Computed values

Compound & System & Functional & Remark & Et − Ev (+1/0), a-La₂O₃ [eV] & Et − Ev (0/-1), a-La₂O₃ [eV] \\
\hline
interstitial H atom in the vicinity of the a-La₂O₃/a-SiO₂ interface & inside the amorphous La₂O₃ film, 3.1 Å off interface 1, +1 state bonded to 1 lanthanum and 1 oxygen, -1 state bonded to 3 lanthanum & r²SCAN & one site in one model; a metastable level in HSE06; the H stays a proton, with its electrons on the stack's own atoms; the same calculation in HSE06 missed its lab check & 3.30 & 1.84 \\